Simulation summary

Task: estimate the r²SCAN result for NiPd2Te4 [C2/m].
Answer: enthalpy of formation -0.28 eV atom⁻¹

Q: What does r²SCAN give for Fe5Al8 [I4/m]?
A: The enthalpy of formation is -0.18 eV atom⁻¹.

Q: What does r²SCAN give for Ca3O(CO4) [Cmcm]?
A: The enthalpy of formation is -2.65 eV atom⁻¹.

Q: What does r²SCAN give for ZrZnAsN [Pmmn]?
A: The enthalpy of formation is -1.05 eV atom⁻¹.

Q: What does HSE06 give for GaGe2P [R3m]?
A: The enthalpy of formation is -0.21 eV atom⁻¹.

Task: estimate the r2SCAN+U result for Na3Dy4Cu24PdO32 [Cm].
Answer: enthalpy of formation -1.31 eV atom⁻¹

Q: What does r2SCANh give for Ba14AcBi6In6PaO42 [R-3]?
A: The enthalpy of formation is -2.33 eV atom⁻¹.

Task: estimate the r²SCAN result for Nb2VS4 [Pnnm].
Answer: enthalpy of formation -1.36 eV atom⁻¹

Q: What does r²SCAN give for Fe2HfAl [Fm-3m]?
A: The enthalpy of formation is -0.18 eV atom⁻¹.

Task: estimate the HSE06+D3 result for Be2TeSe [Pna21].
Answer: enthalpy of formation -0.66 eV atom⁻¹

Q: What does r²SCAN give for SmNiAsO [P4/nmm]?
A: The enthalpy of formation is -2.01 eV atom⁻¹.

Q: What does r2SCAN+rVV10 give for RbScI3 [P63/mmc]?
A: The enthalpy of formation is -1.47 eV atom⁻¹.

Task: estimate the r²SCAN result for Pt2PbTe [P-6m2].
Answer: enthalpy of formation -0.27 eV atom⁻¹

Q: What does HSE06 give for La2MgS4 [Fd-3m]?
A: The enthalpy of formation is -2.07 eV atom⁻¹.

Task: estimate the r2SCAN+rVV10 result for Zr5InB8Bi [P3m1].
Answer: enthalpy of formation -0.90 eV atom⁻¹

Q: What does HSE06 give for Cu6PtO8 [P2/m]?
A: The enthalpy of formation is -0.56 eV atom⁻¹.

Task: estimate the HSE06 result for GaSnTaO6 [Pbcn].
Answer: enthalpy of formation -2.23 eV atom⁻¹

Q: What does r²SCAN give for Hf4As8O27 [P1]?
A: The enthalpy of formation is -2.03 eV atom⁻¹.

Q: What does r2SCAN+U give for MnFeCrO4 [Imma]?
A: The enthalpy of formation is -2.08 eV atom⁻¹.

Q: What does HSE06 give for Ba2LaAlO5 [I4/mcm]?
A: The enthalpy of formation is -2.93 eV atom⁻¹.

Q: What does r2SCAN+rVV10 give for NaBiS2 [C2/m]?
A: The enthalpy of formation is -0.88 eV atom⁻¹.

Q: What does r²SCAN give for Be2Ga2Al4O11 [C2/c]?
A: The enthalpy of formation is -2.84 eV atom⁻¹.

Task: estimate the r²SCAN result for Ru2NbIn [Fm-3m].
Answer: enthalpy of formation -0.37 eV atom⁻¹

Task: estimate the r²SCAN result for Ce16Cu2Zr3O40 [I4/m].
Answer: enthalpy of formation -3.48 eV atom⁻¹